Simulation summary

1. tetragonal HgSe [P4_2/mnm]: DFT-r2SCAN lattice constant a 7.544 Å, lattice constant c 4.377 Å, density 7.454 g/cm³, mean distance to the nearest neighbour 2.635 Å, mean distance from Hg to its 4 nearest neighbours 2.685 Å [experiment: HgSe (F-43m): density = 8.25 g/cm³ (300 K)]
2. hexagonal ScAgSi [P-6m2]: optB88-vdW formation energy -0.42 eV per atom
3. tetragonal Rh6CuNiAl4 [I4/mmm]: DFT-HSE06 calculated band gap 0.00 eV
4. tetragonal SrMgSi3 [I-4m2], on the lattice of SrMgAl3: DFT-r2SCAN resistivity times mean free path, ρλ (along c) 27.92 10⁻¹⁶ Ω m²
5. tetragonal ZnYPd2 [P4/mmm]: DFT (LDA) density of states within about 0.2 eV of the Fermi level 0.399 states/eV per atom, mean Fermi velocity 5.984 10⁵ m/s
6. cubic Pb2MnTeO6 [Fm-3m], on the lattice of Ba2MnTeO6: PET-OMat-S (machine-learned potential) (remark: without LO-TO splitting) highest zone-center phonon frequency 637 cm⁻¹
7. orthorhombic WPt [Pmma]: MACE-MPA-0 (machine-learned potential) volume 15.4 Å³ per atom
8. Rh2Co3Ni [C2/m], +2% uniaxial strain along [001]: DFT-PBEsol lowest optical phonon at the zone centre (negative if imaginary) 126.1 cm⁻¹
9. Rb2MgSiS4 [I-42m]: DFT-r2SCAN hole mass (harmonic mean over directions) 1.678 m_e
10. Sr2SeF2 [I4/mmm]: ωB97X calculated band gap 8.46 eV
11. TaNbPt2Au8 [C2/m], on the lattice of TaNbPt2Pd8: DFT-r2SCAN density of states within about 0.4 eV of the Fermi level 0.599 states/eV per atom
12. tetragonal NbRuSi [P4/nmm]: DFT-PBEsol (remark: without LO-TO splitting) highest zone-center phonon frequency 382 cm⁻¹